Simulation summary

With DD-r2SCAN, we obtain for P on Ge's site next to a vacancy of Si in zinc-blende SiGe in F-43m (an ordered alloy, net spin 0 μB at charge +1 and 1 μB at charge 0) (remark: such values missed their lab check) a relaxation energy in charge state +1, from the equilibrium geometry of charge state 0 of 0.10 eV, a Huang–Rhys factor S for relaxation in charge state +1 from the geometry of charge state 0 of 12, an effective mode energy in charge state +1, one-dimensional +1/0 configuration coordinate of 9 meV, a relaxation energy in charge state 0, from the equilibrium geometry of charge state +1 of 0.09 eV, a Huang–Rhys factor S for relaxation in charge state 0 from the geometry of charge state +1 of 9.8 and an effective mode energy in charge state 0, one-dimensional +1/0 configuration coordinate of 9 meV.